rev-vdW-DF2 run on 4H-SiC(0001), with one OH on each top Si atom, ordered monolayer of the silanetriol C4H12O3Si (O-H* + R-Si(OH)3 → O-Si(OH)2R* + H2O, R = butyl), 4.07 molecules per nm², 1 per cell (remark: not checked against measurements; on the hexagonally stacked one of this polytype's two terraces; the silanes aren't cross-linked) finished: reaction energy per molecule relative to the uncoated surface and gas-phase molecules (negative = favorable) = -0.63 eV, reaction energy per unit area relative to the uncoated surface and gas-phase molecules (negative = favorable) = -2.6 eV/nm²